PBEsol+U run on β-MgMoO4 [C2/m], substitutional Pd impurity at the Mg site (site 1 of 2), 1 in 4 finished: total spin magnetic moment of the cell = 2 μ_B, max. atomic spin moment ms = 1.251 μ_B
PET-OMAD-S (machine-learned potential) run on La2Pt3NiSi4 [C222], Ge substituting for Si (site 2 of 3), 1 in 12 finished: substitution energy E_sub = 0.45 eV
DFT (PBEsol) run on (111) body-centered cubic V surface, 16.2 Å film finished: vacuum work function = 3.94 eV [expt.: V (bcc, Im-3m): work function = 4.11 eV (photoelectric)]
BEEF-vdW run on Ti3Mn5In [Imm2] (remark: doubtful: it includes the strain energy of another functional's geometry) finished: ΔH_mix relative to Ti8In (I4/mmm) and Mn8In (I4/mmm) = -148.6 meV per atom
hybrid DFT (HSE06) run on KMnO4 (potassium manganese oxide) [Pnma], (001) surface, 11.1 Å film finished: ionization energy = 8.62 eV
DFT (PBEsol) run on Ti2C [Pnma], (100) surface, 5.0 Å film finished: surface energy per unit area = 2.75 J/m2
mBEEF run on As2Se3, 2D slab finished: CBM depth below vacuum = 4.79 eV
r2SCAN+SOC run on rock-salt GaTe [Fm-3m], substitutional In impurity at the Ga site, 1 in 27 (remark: doubtful) finished: density of states within about 0.4 eV of the Fermi energy = 0.458 states/eV per atom
DFT (PBEsol) run on V4GaGe (vanadium gallium germanide) [P4/mmm], (110) surface, 8.9 Å film finished: total magnetic moment per atom = 0.33 μB/atom
DFT (PBEsol) run on Rb4In4Po3Te [Cm] finished: ΔH_mix relative to RbInPo (Cmcm) and RbInTe (Cmcm) = 1.189 meV per atom
PET-OMAD-S (machine-learned potential) run on Ti3AuC (titanium gold carbide) [Pm-3m], neutral Au self-interstitial, 40-atom cell, from the pure elements finished: energy of formation = 3.21 eV
hybrid DFT (HSE06) run on intermetallic SrRhBi [P21/m] (remark: doubtful) finished: calculated minimum direct energy gap = 0.773 eV
DFT (r2SCAN) run on L12 VRh3, substitutional Na impurity at the vanadium site, 1 in 8 finished: density of states within about 0.4 eV of the Fermi energy = 0.751 states/eV per atom
r2SCAN+rVV10 run on intermetallic MoRu2Ni2 [I4mm], substitutional W impurity at the Mo site, 1 in 5 finished: density of states within about 0.4 eV of the Fermi energy = 1.174 states/eV per atom
r2SCAN+SOC run on Pd3Se2 (palladium selenide) [R3], substitutional P impurity at the Se site, 1 in 14 (remark: doubtful: it includes the strain energy of another functional's geometry) finished: substitution energy E_sub = -0.21 eV
MS-B86bl run on intermetallic Mg2La3Al7 [R-3m], neutral La vacancy (20-fold site), 48-atom cell finished: density of states within about 0.4 eV of the Fermi energy = 0.390 states/eV per atom
DFT (r2SCAN) run on RbTlClBr [P4/mmm] finished: unit cell dimension a = 4.736 Å, lattice parameter c = 6.614 Å
DFT (PBEsol) run on Si4C3Sn [R3m], (11-20) surface, 5.0 Å film finished: surface energy per unit area = 1.47 J/m2
DFT (LDA) run on Y5SiSe5 [C2/m] finished: calculated E_gap = 0.00 eV
TASK run on BaHfWN4 (barium hafnium tungsten nitride) [P21/m], substitutional Se impurity at the N site (site 1 of 3), 1 in 16 finished: calculated maximum bandgap in the neighbourhood of the Fermi energy = 1.296 eV, calculated energy gap between occupied and unoccupied states = 0.960 eV
HISS run on BaAl2Te4 (barium aluminum telluride) [P4/nbm], (100) surface, 16.9 Å film finished: calculated minimum direct energy gap = 2.855 eV
HISS run on CsScS2 (cesium scandium sulfide) [P63/mmc], (11-20) surface, 3.8 Å film finished: CBM depth below vacuum = 1.58 eV
hybrid DFT (HSE06) run on RhAs2 (rhodium arsenide) [P21/c] finished: calculated minimum direct energy gap = 0.790 eV [expt.: optical gap = 1.15 eV (300 K, direct)]
hybrid DFT (HSE06) run on (001) ordered Cs0.2Rb0.8Br surface [I4/mmm], 17.3 Å film finished: ionization energy = 6.57 eV
DFT (LDA) run on Hf2VS4Te2 [C2/m], 2D slab, 1 layer finished: vacuum work function = 5.57 eV
Stillinger-Weber (force field) run on (010) HgZn2SSe2 surface [Imm2], 8.1 Å film finished: surface energy per unit area = 0.85 J/m2
r2SCAN+D3(BJ) run on intermetallic Ca3Ag4Al7 [P-1], neutral Ag vacancy (6-fold site), 28-atom cell finished: density of states within about 0.4 eV of the Fermi energy = 0.361 states/eV per atom
DFT (r2SCAN) run on Sn3S4Se2, substitutional As impurity at the Se site in a sheet, 25% As finished: vertical distance between the top and bottom atoms = 3.399 Å, ⟨d⟩ from the doped site to its 3 NNs = 2.720 Å, change in the in-plane area per atom = -0.871 %
MS2 run on SrSnS2 (strontium tin sulfide) [Cm], (010) surface, 5.9 Å film finished: CBM depth below vacuum = 1.95 eV
optB86b-vdW run on Y2SiSe [R-3m], (11-20) surface, 12.1 Å film finished: density of states within about 0.2 eV of the Fermi energy = 0.391 states/eV per atom
DFT (r2SCAN) run on intermetallic LuPdSn [P31m] finished: density of states within about 0.4 eV of the Fermi energy = 0.365 states/eV per atom
SCAN run on B2 PdAl finished: density of states within about 0.4 eV of the Fermi energy = 0.303 states/eV per atom